Relaxed structures from a DFT study of Cu on Al's site at the As core of the 30° Shockley partial in AlAs (F-43m)

They can include metastable forms and reference structures, such as a clean host or a free molecule. Learned potentials proposed many of the starting structures, and made any amorphous part.

The defect in the dipole's cell (Al287As288Cu, net moment 2 μB), relaxed in r2SCAN:
576
Lattice="21.4726 -19.6914 0.9582 20.3661 19.6914 -0.876 0 0 16.0645" pbc="T T T"
As 12.511 9.406 -0.386
Al 14.845 10.22 -0.263
Al 28.766 10.242 -0.308
As 17.204 6.126 -0.215
As 24.181 6.133 -0.174
Al 19.527 6.942 -0.178
Al 26.489 6.953 -0.226
As 19.509 9.402 -0.191
As 26.463 9.406 -0.23
Al 21.83 10.221 -0.182
As 14.876 12.689 -0.238
Al 17.21 13.504 -0.16
Al 24.152 13.502 -0.173
Al 24.245 3.677 -0.116
As 21.836 12.681 -0.146
As 17.277 15.968 -0.072
As 24.178 15.96 -0.095
Al 22.061 0.399 0.03
Al 19.613 16.804 -0.045
As 12.934 -0.528 0.075
Al 26.906 -2.866 0.227
Al 13.032 -2.938 0.312
As 29.341 -6.955 0.381
As 31.691 -3.603 0.375
Al 10.742 -6.295 0.473
Al 31.67 -6.095 0.472
As 10.781 -3.892 0.489
As 8.401 -7.012 0.602
Al 6.114 -2.892 0.721
Al 34.047 -2.838 0.816
As 6.146 -0.424 0.871
Al 3.912 0.444 0.964
As 41.273 -0.423 1.059
Al 38.976 0.413 1.116
As 34.225 -0.383 1.202
As 4.233 2.888 1.206
Al 6.598 3.684 1.268
As 6.653 6.147 1.369
Al 34.559 3.765 1.472
As 34.587 6.207 1.511
Al 9.006 6.918 1.535
As 11.428 2.789 1.63
Al 11.346 10.252 1.6
As 32.247 3.029 1.651
As 13.698 6.122 1.693
Al 29.949 7.013 1.661
As 29.938 9.455 1.681
As 9.579 -0.622 1.81
Al 13.744 3.654 1.756
Al 27.709 3.692 1.835
As 20.699 6.129 1.838
As 27.658 6.148 1.775
Al 16.027 6.941 1.778
Al 23.015 6.946 1.833
As 16.018 9.407 1.758
As 22.989 9.403 1.823
Al 18.345 10.222 1.815
Al 25.303 10.22 1.786
As 25.298 12.674 1.819
As 18.442 2.855 1.877
As 25.413 2.859 1.896
Al 20.759 3.671 1.898
As 18.365 12.685 1.851
Al 20.689 13.507 1.871
Al 23.065 16.804 1.938
As 23.254 -0.423 2.04
As 30.103 -0.427 1.968
Al 11.791 0.365 2.021
Al 18.585 0.402 2.043
Al 25.554 0.405 2.012
As 20.742 15.968 1.957
As 16.281 -0.422 2.077
As 18.759 -16.817 2.201
Al 21.079 -15.986 2.164
As 21.144 -13.526 2.244
Al 21.139 -6.148 2.25
As 21.081 -3.692 2.18
Al 16.434 -2.874 2.212
Al 23.395 -2.877 2.183
Al 32.244 0.672 2.234
Al 16.533 -12.683 2.306
Al 23.47 -12.708 2.251
As 16.533 -10.232 2.334
As 23.492 -10.246 2.28
Al 18.847 -9.419 2.286
Al 25.821 -9.434 2.322
As 18.824 -6.964 2.269
As 25.813 -6.97 2.295
As 14.15 -3.731 2.335
As 28.101 -3.689 2.274
Al 30.426 -2.849 2.319
Al 14.186 -6.177 2.364
Al 28.141 -6.153 2.365
Al 9.57 -3.015 2.418
As 30.496 -10.287 2.46
Al 11.893 -9.445 2.469
As 11.879 -7.003 2.504
As 32.84 -6.954 2.51
Al 7.241 -6.204 2.622
Al 35.184 -6.17 2.719
As 7.256 -3.758 2.682
As 35.242 -3.704 2.804
Al 7.498 0.411 2.761
Al 37.599 -2.893 2.902
As 2.836 -0.423 2.98
Al 0.548 0.419 3.031
As 37.822 -0.435 3.106
Al 35.536 0.388 3.188
As 7.813 2.826 3.264
As 35.673 2.863 3.437
Al 33.433 7.006 3.541
Al 10.195 3.573 3.576
As 10.181 6.064 3.576
As 12.512 9.408 3.632
Al 31.124 3.838 3.681
As 31.102 6.264 3.667
Al 12.509 6.926 3.679
Al 28.778 10.248 3.706
As 14.935 2.848 3.813
As 28.877 2.868 3.834
As 17.205 6.128 3.803
As 24.187 6.136 3.839
Al 19.529 6.944 3.84
Al 26.495 6.963 3.787
As 19.512 9.405 3.825
As 26.47 9.417 3.784
Al 14.845 10.225 3.755
Al 21.833 10.225 3.834
As 14.869 12.695 3.782
Al 24.165 13.51 3.843
As 21.941 2.857 3.916
Al 17.263 3.667 3.871
Al 24.245 3.679 3.897
As 21.847 12.687 3.869
Al 17.204 13.505 3.861
As 24.22 15.974 3.919
As 19.789 -0.42 4.045
Al 22.087 0.402 4.035
Al 28.972 0.397 3.99
As 17.261 15.968 3.955
Al 19.595 16.801 3.977
As 26.684 -0.425 4.054
Al 15.077 0.398 4.064
As 22.22 -16.811 4.168
Al 17.612 -15.987 4.225
Al 24.553 -15.983 4.178
As 17.611 -3.698 4.215
As 24.576 -3.698 4.213
Al 19.913 -2.874 4.18
Al 26.895 -2.874 4.249
As 12.747 -0.434 4.188
As 17.67 -13.525 4.299
As 24.627 -13.523 4.263
Al 19.988 -12.703 4.26
Al 26.963 -12.711 4.325
As 20.003 -10.243 4.291
As 26.995 -10.244 4.343
Al 22.324 -9.427 4.285
As 22.308 -6.968 4.266
Al 17.664 -6.151 4.281
Al 24.631 -6.156 4.289
Al 12.962 -2.883 4.314
As 13.069 -10.249 4.446
Al 15.379 -9.429 4.358
Al 29.333 -9.435 4.444
As 15.359 -6.982 4.355
As 29.344 -6.954 4.395
As 31.704 -3.602 4.388
Al 10.693 -6.145 4.501
Al 31.674 -6.097 4.486
As 10.649 -3.663 4.522
As 8.397 -6.994 4.617
Al 6.179 -2.898 4.733
Al 34.078 -2.869 4.813
As 6.428 -0.432 4.838
Al 4.094 0.413 4.951
Al 32.254 0.672 4.961
As 41.212 -0.426 5.094
As 34.398 -0.44 5.212
Al 38.923 0.416 5.157
As 4.265 2.872 5.211
Al 6.618 3.674 5.269
As 6.662 6.141 5.373
Al 34.576 3.764 5.467
As 34.592 6.208 5.53
Al 9.008 6.926 5.55
Al 11.347 10.257 5.616
As 11.393 2.784 5.689
As 32.279 3.006 5.653
As 13.692 6.115 5.717
Al 29.945 7.022 5.694
As 29.937 9.462 5.703
Al 13.737 3.645 5.794
Al 27.702 3.697 5.827
As 27.655 6.153 5.789
Al 16.025 6.938 5.797
Al 23.02 6.948 5.847
As 16.017 9.404 5.773
As 22.991 9.404 5.839
Al 18.346 10.22 5.83
Al 25.305 10.218 5.803
As 25.297 12.672 5.84
As 18.459 2.86 5.896
As 25.408 2.861 5.911
Al 20.772 3.675 5.915
As 20.705 6.132 5.854
As 18.368 12.683 5.864
Al 20.692 13.507 5.884
Al 23.071 16.809 5.942
As 16.327 -0.424 6.044
As 30.262 -0.372 5.982
Al 18.62 0.406 6.032
Al 25.531 0.405 6.047
As 20.749 15.969 5.964
As 23.237 -0.424 6.067
As 18.746 -16.815 6.22
Al 21.068 -15.983 6.184
As 21.08 -3.693 6.202
Al 16.44 -2.877 6.211
Al 23.393 -2.878 6.203
As 21.14 -13.523 6.261
Al 16.536 -12.683 6.324
Al 23.464 -12.699 6.269
As 23.493 -10.239 6.296
Al 18.849 -9.419 6.305
Al 25.822 -9.425 6.34
As 18.824 -6.964 6.292
As 25.82 -6.961 6.311
Al 21.139 -6.149 6.27
As 14.144 -3.713 6.301
As 28.122 -3.67 6.286
Al 30.449 -2.814 6.325
Al 11.667 0.387 6.274
As 16.534 -10.232 6.36
Al 14.188 -6.166 6.36
Al 28.15 -6.139 6.379
As 30.497 -10.283 6.474
Al 11.895 -9.448 6.455
As 11.885 -7.006 6.456
As 32.838 -6.95 6.528
Al 7.24 -6.212 6.649
Al 35.18 -6.163 6.744
As 7.237 -3.768 6.734
Al 9.546 -3.006 6.653
As 35.228 -3.694 6.843
Al 37.583 -2.882 6.929
As 2.87 -0.415 6.928
Al 0.575 0.42 7.002
Al 7.375 0.439 6.975
As 37.755 -0.419 7.157
As 9.55 -0.6 7.275
Al 35.463 0.451 7.271
As 7.781 2.862 7.3
As 35.663 2.901 7.465
Al 10.175 3.602 7.629
As 10.172 6.086 7.597
Al 33.427 7.015 7.557
As 12.513 9.416 7.648
Al 31.113 3.765 7.675
As 31.113 6.212 7.675
Al 12.507 6.936 7.701
Al 28.769 10.244 7.725
As 14.964 2.857 7.831
As 28.851 2.891 7.842
As 17.215 6.14 7.82
Al 26.492 6.955 7.806
As 19.514 9.409 7.842
As 26.465 9.409 7.802
Al 14.849 10.225 7.771
As 14.878 12.693 7.795
Al 29.032 0.448 7.947
As 21.943 2.856 7.937
Al 17.281 3.683 7.886
Al 24.248 3.679 7.916
As 24.183 6.135 7.858
Al 19.537 6.95 7.856
Al 21.834 10.225 7.851
As 21.838 12.684 7.887
Al 17.212 13.507 7.874
Al 24.154 13.503 7.861
As 24.178 15.961 7.938
As 26.738 -0.411 8.049
As 17.278 15.969 7.961
Al 19.614 16.805 7.989
As 19.767 -0.416 8.071
Al 15.241 0.413 8.062
Al 22.069 0.401 8.059
As 22.228 -16.811 8.174
Al 17.614 -15.982 8.248
Al 24.563 -15.985 8.181
As 17.594 -3.691 8.233
As 24.586 -3.69 8.228
Al 19.902 -2.871 8.196
As 12.994 -0.451 8.171
As 17.673 -13.523 8.318
As 24.629 -13.524 8.269
Al 19.99 -12.701 8.279
Al 26.967 -12.719 8.334
As 20.008 -10.242 8.308
Al 22.328 -9.424 8.303
As 22.314 -6.965 8.282
Al 24.637 -6.15 8.305
Al 17.653 -6.146 8.298
Al 13.024 -2.912 8.331
Al 26.907 -2.865 8.259
As 26.996 -10.249 8.356
Al 15.366 -9.415 8.375
As 15.339 -6.961 8.373
As 29.341 -6.952 8.411
As 31.691 -3.602 8.407
As 13.049 -10.225 8.466
Al 29.33 -9.432 8.457
Al 10.749 -6.296 8.511
Al 31.67 -6.094 8.504
As 10.785 -3.887 8.524
As 8.406 -7.008 8.635
Al 6.114 -2.895 8.757
Al 34.047 -2.838 8.848
As 6.161 -0.424 8.902
Al 3.921 0.444 8.996
As 41.274 -0.422 9.094
Al 38.977 0.413 9.149
As 34.226 -0.384 9.234
As 4.235 2.889 9.235
Al 6.599 3.686 9.304
As 6.652 6.15 9.398
Al 34.559 3.765 9.505
As 34.587 6.208 9.544
Al 8.999 6.94 9.571
Al 11.347 10.258 9.635
As 11.434 2.822 9.686
As 32.248 3.03 9.684
As 13.704 6.137 9.731
Al 29.95 7.019 9.694
As 29.941 9.461 9.715
As 9.623 -0.599 9.809
Al 13.757 3.673 9.806
As 27.66 6.152 9.808
Al 16.034 6.951 9.815
As 16.022 9.414 9.791
Al 18.349 10.227 9.848
Al 25.308 10.226 9.819
As 18.457 2.863 9.918
As 25.415 2.861 9.93
Al 20.77 3.678 9.934
Al 27.71 3.695 9.868
As 20.706 6.135 9.873
Al 23.02 6.952 9.866
As 22.994 9.409 9.856
As 18.368 12.69 9.884
As 25.305 12.681 9.852
Al 20.692 13.51 9.905
As 30.102 -0.426 10.001
Al 25.556 0.406 10.045
As 20.747 15.971 9.99
Al 23.07 16.807 9.974
As 16.326 -0.415 10.115
As 23.256 -0.421 10.072
Al 11.827 0.413 10.139
Al 18.617 0.41 10.078
As 18.76 -16.817 10.234
Al 21.079 -15.986 10.197
As 21.082 -3.691 10.212
Al 16.439 -2.868 10.242
Al 23.396 -2.875 10.216
As 21.145 -13.526 10.277
Al 16.533 -12.683 10.339
Al 23.47 -12.707 10.285
As 23.493 -10.245 10.313
Al 18.849 -9.418 10.318
As 18.826 -6.963 10.302
As 25.813 -6.969 10.327
Al 21.141 -6.147 10.282
As 28.101 -3.688 10.306
Al 32.244 0.672 10.263
As 16.534 -10.232 10.366
Al 25.821 -9.432 10.355
Al 28.142 -6.151 10.397
Al 14.182 -6.145 10.394
As 14.139 -3.687 10.366
Al 30.427 -2.849 10.352
As 30.493 -10.271 10.489
Al 11.895 -9.434 10.505
As 11.882 -6.988 10.545
As 32.841 -6.949 10.542
Al 9.581 -2.995 10.457
Al 7.248 -6.194 10.656
As 7.267 -3.746 10.715
Al 35.185 -6.168 10.752
As 35.243 -3.702 10.837
Al 7.52 0.423 10.788
Al 37.599 -2.892 10.935
As 2.847 -0.421 11.013
As 37.822 -0.435 11.138
Al 0.556 0.419 11.063
Al 35.536 0.389 11.22
As 7.82 2.838 11.289
As 35.674 2.863 11.469
Al 10.199 3.607 11.643
As 10.173 6.093 11.599
Al 33.434 7.008 11.573
Al 31.124 3.84 11.713
As 31.102 6.266 11.699
Al 12.505 6.933 11.718
As 12.513 9.415 11.666
Al 28.783 10.261 11.739
As 14.943 2.854 11.848
As 17.209 6.134 11.837
Al 26.498 6.969 11.82
As 26.475 9.424 11.817
Al 14.846 10.228 11.789
As 14.871 12.697 11.815
As 28.877 2.869 11.867
Al 17.263 3.673 11.906
Al 24.248 3.682 11.931
As 24.19 6.14 11.873
Al 19.532 6.949 11.874
As 19.515 9.409 11.858
Al 21.836 10.229 11.868
As 21.851 12.691 11.902
Al 17.205 13.506 11.894
Al 24.17 13.516 11.877
Al 28.971 0.398 12.024
As 21.945 2.859 11.952
As 17.262 15.969 11.987
As 24.231 15.98 11.953
Al 19.596 16.801 12.009
As 19.798 -0.418 12.086
As 26.684 -0.424 12.088
Al 15.082 0.398 12.081
Al 22.093 0.404 12.071
As 22.222 -16.811 12.199
Al 24.555 -15.984 12.21
As 17.61 -3.696 12.246
As 24.576 -3.697 12.246
Al 19.913 -2.873 12.212
Al 17.614 -15.987 12.257
As 17.671 -13.525 12.331
As 24.628 -13.523 12.295
Al 19.989 -12.703 12.293
As 20.003 -10.243 12.323
Al 22.325 -9.426 12.318
As 22.308 -6.967 12.299
Al 24.631 -6.156 12.322
Al 17.664 -6.148 12.311
Al 26.895 -2.874 12.282
As 12.769 -0.353 12.293
Al 26.965 -12.711 12.358
As 26.995 -10.243 12.375
Al 15.378 -9.421 12.386
As 15.357 -6.973 12.379
As 29.344 -6.95 12.429
As 31.704 -3.601 12.421
Al 12.967 -2.802 12.361
As 13.07 -10.246 12.478
Al 29.332 -9.43 12.479
Al 10.697 -6.108 12.538
Al 31.674 -6.095 12.519
As 10.66 -3.618 12.566
As 8.405 -6.978 12.651
Al 6.192 -2.886 12.771
Al 34.078 -2.868 12.845
As 6.454 -0.424 12.871
Al 4.112 0.413 12.983
Al 32.252 0.672 12.997
As 41.214 -0.425 13.124
As 34.397 -0.44 13.243
Al 38.925 0.416 13.189
As 4.265 2.872 13.242
Al 6.618 3.672 13.3
As 6.664 6.14 13.403
Al 34.577 3.764 13.499
As 34.593 6.207 13.561
Al 9.01 6.928 13.586
As 11.339 2.699 13.662
As 32.279 3.007 13.684
As 13.678 6.086 13.745
Al 29.945 7.024 13.726
As 29.937 9.464 13.735
Al 11.346 10.258 13.651
Al 13.658 3.595 13.805
As 27.656 6.154 13.822
Al 16.009 6.924 13.828
As 16.013 9.394 13.805
Al 25.308 10.226 13.835
As 18.455 2.858 13.929
As 25.408 2.861 13.945
Al 20.768 3.675 13.948
Al 27.702 3.698 13.86
As 20.705 6.133 13.887
Al 23.02 6.95 13.88
As 22.994 9.408 13.871
Al 18.342 10.216 13.863
As 18.367 12.68 13.896
As 25.306 12.682 13.873
Al 20.691 13.506 13.916
As 30.261 -0.373 14.015
As 20.75 15.968 13.996
Al 23.073 16.81 13.974
As 16.324 -0.425 14.073
As 23.237 -0.424 14.104
Al 18.612 0.404 14.068
Al 25.53 0.405 14.081
Al 21.07 -15.983 14.216
As 21.078 -3.693 14.235
Al 16.433 -2.875 14.242
Al 23.391 -2.878 14.236
As 18.748 -16.815 14.253
As 21.141 -13.523 14.294
Al 23.466 -12.7 14.301
As 23.493 -10.239 14.329
Al 18.848 -9.417 14.337
As 18.823 -6.963 14.324
As 25.82 -6.962 14.344
Al 21.138 -6.149 14.302
As 14.141 -3.715 14.327
As 28.121 -3.671 14.32
Cu 11.637 0.37 14.319
Al 16.537 -12.682 14.354
As 16.534 -10.23 14.387
Al 25.823 -9.427 14.373
Al 14.188 -6.161 14.385
Al 28.15 -6.14 14.413
Al 30.449 -2.814 14.359
As 30.496 -10.28 14.508
Al 11.894 -9.442 14.485
As 11.884 -7 14.485
As 32.838 -6.949 14.561
Al 7.249 -6.189 14.683
Al 9.57 -2.916 14.703
Al 35.18 -6.163 14.777
As 7.265 -3.742 14.771
As 35.228 -3.693 14.876
Al 37.583 -2.882 14.961
As 2.873 -0.414 14.954
Al 0.577 0.42 15.031
Al 7.403 0.431 15.027
As 37.755 -0.418 15.188
Al 35.462 0.451 15.303
As 7.767 2.862 15.333
As 9.609 -0.514 15.361
As 35.663 2.901 15.497
Al 10.177 3.561 15.599
As 10.171 6.062 15.624
Al 33.427 7.013 15.587
Al 31.112 3.764 15.707
As 31.113 6.211 15.706
Al 12.498 6.922 15.723
As 14.931 2.83 15.842
As 28.85 2.89 15.874
Al 17.248 3.664 15.91
Al 29.031 0.447 15.98
As 21.939 2.854 15.969
As 19.757 -0.418 16.108
As 26.738 -0.412 16.082
Al 15.163 0.377 16.068
As 22.229 -16.812 16.207
Al 24.564 -15.986 16.213
Al 19.897 -2.872 16.229
Al 17.614 -15.982 16.28
As 17.672 -13.522 16.349
As 24.631 -13.525 16.302
Al 19.99 -12.701 16.311
As 20.007 -10.242 16.34
Al 22.327 -9.425 16.335
As 22.313 -6.965 16.315
Al 24.636 -6.151 16.337
Al 17.651 -6.146 16.33
As 17.59 -3.691 16.265
As 24.585 -3.691 16.26
Al 26.97 -12.723 16.365
As 26.997 -10.252 16.389
Al 15.366 -9.419 16.403
As 15.339 -6.967 16.398
As 13.049 -10.227 16.493
Al 29.332 -9.436 16.494
